Calculated properties

ωB97X-D3(BJ) gives the transition state of the gas-phase protolysis Si(CH3)4 + CH3C(O)OH → Si(CH3)3(OC(CH3)(O)) + CH4 (singlet path) a magnitude of ν_imag of 1148 cm-1 and a sum of Hirshfeld charges on the atoms of the first reactant of 0.10 e.